Calculated properties

[DFT-PBE] cubic TiS2, +1.5% biaxial strain in the (001) plane: minimum optical phonon frequency ω_min at the Γ point (imaginary modes negative) = -97.84 cm-1
[DFT-PBE] cubic V3Ag3B (Fd-3m): volume per atom = 15.1 Å³ per atom